In5PAs2Sb2 (space group R3m, rhombohedral) / PET-OMat-S (machine-learned potential) / lowest optical phonon frequency at Γ (imaginary shown as negative) 23.58 cm-1